crystal & space group & system & functional & remark & result & experiment \\
\hline
Ge$_{2}$PBr & - & $\mathrm{I_{Br}}$ in a sheet, 1 of 8 replaced & HSE06@PBE & doubtful & electron affinity χ 4.07 eV & - \\
PdNiGe & P4/nmm & neutral Pd-on-Ge antisite, 24-atom cell, from the pure elements & PET-OMat-S (machine-learned potential) & - & formation enthalpy 2.12 eV & - \\
TiNiSi$_{2}$ & Pmmn & $\mathrm{Vac_{Ti}}$ (q = 0), 32-atom host supercell, chemical potentials taken from the elemental phases & PBE & doubtful: it includes the strain energy of another functional's geometry & formation enthalpy 1.50 eV & - \\
Ge$_{5}$Si$_{5}$C$_{2}$ & Pm & - & PBEsol & - & cell parameter a 6.389 angstrom; b 3.650 angstrom; c-axis length 9.172 angstrom & - \\
Hf6CN5 & P2/m & Sb substituting for Hf (site 2 of 4), 16.7% Sb & LDA & - & DOS near E$_{F}$ (about ±0.4 eV) 0.271 states/eV per atom & - \\
(11$\bar{2}$0)-oriented Sn$_{2}$GePb surface & P3m1 & 6.7 Å thick layer & PBEsol & - & E$_{vac}$ − E$_{F}$ 4.57 eV & - \\
Hf$_{2}$TiNb$_{3}$N$_{6}$ & P3m1 & $\mathrm{Vac_{Ti}}$ (q = 0), supercell size: 48 atoms & PBE & - & DOS near E$_{F}$ (about ±0.4 eV) 0.327 states/eV per atom & - \\
Mg$_{4}$Ag$_{3}$Au & Im$\bar{3}$m & $\mathrm{Mg_{Au}}$ (q = 0), 64-atom host supercell, chemical potentials taken from the elemental phases & PBEsol & - & formation enthalpy 1.14 eV & - \\
MoN & P63/mmc & (10-10) surface, 12.4 Å film & PBE & - & E$_{vac}$ − E$_{F}$ 4.77 eV & MoN (phase not stated): work function = 5.33 eV (capacitor top electrode material) \\
bismuth pentafluoride (BiF$_{5}$) & I4/m & $\mathrm{Hf_{Bi}}$, 1 of 4 replaced & PBE+D3(BJ) & - & net spin magnetization integrated over the cell 1 μB; maximum site-projected spin moment 0.385 μB & - \\
TaNbO5 & Pm & Mo substituting for Ta, 1 in 4 & PBEsol & - & calculated largest energy gap near the Fermi level 1.512 eV; calculated E$_{LUMO}$ − E$_{HOMO}$ 0.000 eV & - \\
(11$\bar{2}$0)-oriented ZrSiC$_{2}$ surface & R3m & 6.6 Å thick layer & LDA & - & electron affinity χ 3.23 eV & - \\
(11$\bar{2}$0)-oriented AgIn surface & P$\bar{6}$m2 & 6.5 Å thick layer & r²SCAN & - & DOS near E$_{F}$ (about ±0.2 eV) 0.379 states/eV per atom & - \\
Sn$_{2}$SSe & Pmn2$_{1}$ & $\mathrm{Br_{S}}$, 1 of 8 replaced & r2SCAN+SOC & doubtful: it includes the strain energy of another functional's geometry & substitution energy E$_{sub}$ 0.53 eV & - \\
(11$\bar{2}$0)-oriented InBP$_{2}$ surface & R3m & 3.6 Å thick layer & PBE & - & calculated E$_{g}$ (direct) 1.251 eV & - \\
CSi$_{3}$ & P3m1 & $\mathrm{B_{Si}}$ (site 6 of 6), 1 of 24 replaced & PBE & doubtful: the average over energy may be far from the value at the Fermi level itself, and can even change the other way & DOS near E$_{F}$ (about ±0.4 eV) 0.137 states/eV per atom & - \\
Cr$_{4}$S$_{3}$OBr$_{4}$ & - & isolated sheet & PBEsol & doubtful & VBM depth below vacuum 5.55 eV & - \\
VNbO4 & P-421m & (100) surface, 9.4 Å film & PBEsol & - & ⟨d$_{NN}$⟩ 1.897 angstrom; geometric slab thickness excluding atomic radii 9.093 angstrom; shortest nearest-neighbor distance 1.829 angstrom & - \\
(11$\bar{2}$0)-oriented AuInTe$_{2}$ surface & P3m1 & 6.9 Å thick layer & PBE & - & γ$_{surf}$ 0.15 J/m² & - \\
Ga$_{3}$PAs$_{2}$ & P3m1 & $\mathrm{N_{P}}$, 1 of 4 replaced & PBE+D3(BJ) & - & calculated E$_{LUMO}$ − E$_{HOMO}$ 0.000 eV & - \\
(100)-oriented In$_{2}$Al$_{5}$ surface & C2/m & 13.4 Å thick layer & PET-OMat-S (machine-learned potential) & - & γ$_{surf}$ 0.72 J/m² & - \\
cristobalite-type boron phosphate & - & $\mathrm{Vac_{P}}$ (q = 0), 48-atom host supercell, chemical potentials taken from the elemental phases & PBE+D3 & doubtful: it includes the strain energy of another functional's geometry & formation enthalpy 14.65 eV & - \\
K2RuMoO6 & P4/mmm & neutral H interstitial, 30-atom cell & r²SCAN & - & DOS near E$_{F}$ (about ±0.4 eV) 0.291 states/eV per atom & - \\
zinc selenide (ZnSe) & - & (110) surface plane, 8.0 Å thick layer & PBE & doubtful: it includes the strain energy of another functional's geometry & γ$_{surf}$ 0.29 J/m² & surface energy = 0.6 J/m² ((110) face, fracture energy, fracture experiments) \\
Ag$_{3}$In & P$\bar{6}$m2 & $\mathrm{Au_{Ag}}$ (next to 9 Ag and 3 In), 16.7% Au doping & PBE & doubtful & DOS near E$_{F}$ (about ±0.4 eV) 0.295 states/eV per atom & - \\
(010)-oriented MgBe$_{3}$O$_{4}$ surface & Cm & 7.1 Å thick layer & PBE0@PBE & - & calculated E$_{g}$ (direct) 6.289 eV & - \\
Cs$_{2}$PdHgCl$_{6}$ & I4/mmm & - & LDA & - & mean electronic dielectric constant ε$_{∞}$ 4.411; zero-frequency electronic refractive index (directional average) 2.100 & - \\
Bi$_{3}$SbO$_{2}$S$_{4}$ & - & isolated sheet & SCAN & doubtful: it includes the strain energy of another functional's geometry & alloy formation energy referenced to the corresponding Sb$_{2}$OS$_{2}$ and Bi$_{2}$OS$_{2}$ sheets -25.48 meV atom⁻¹ & - \\
TiNbO$_{4}$ & I$\bar{4}$m2 & - & WC & - & magnetization M 0.10 μB per atom & - \\
PbCdTe$_{2}$ & R$\bar{3}$m & - & LDA & - & DOS near E$_{F}$ (about ±0.4 eV) 0.163 states/eV per atom & - \\
MnNi$_{2}$Al & Fm$\bar{3}$m & $\mathrm{Cr_{Mn}}$, 25% Cr doping & PBE & - & DOS near E$_{F}$ (about ±0.4 eV) 0.777 states/eV per atom; spin polarization around the Fermi energy -13.48 %; net spin magnetization integrated over the cell 14.69 μB; maximum site-projected spin moment 3.210 μB & - \\
(100)-oriented PtNiGe surface & I$\bar{4}$m2 & 7.7 Å thick layer & PBE & - & ⟨d$_{NN}$⟩ 2.418 angstrom; geometric slab thickness excluding atomic radii 6.133 angstrom; shortest nearest-neighbor distance 2.337 angstrom & - \\